DFT results

With DD-r2SCAN, we obtain for Be on Ga's site next to Mg on Ga's site in wurtzite GaN (P63mc) (net spin 1 μB at charge -1 and 0 μB at charge -2) (remark: the pair isn't bound at some charges) a mass-weighted displacement ΔQ between the charge states (-1/-2) of 1.52 amu^½ Å and a largest displacement of an atom between the charge states (-1/-2) of 0.13 Å.

With DD-r2SCAN, we obtain for a germanium–indium defect pair (Ge_Si–In_Si) in Si-I (total magnetic moment 1 μB for q = 0 and 0 μB for q = -1) a mass-weighted displacement ΔQ between the charge states (0/-1) of 1.17 amu^½ Å and a largest displacement of an atom between the charge states (0/-1) of 0.07 Å.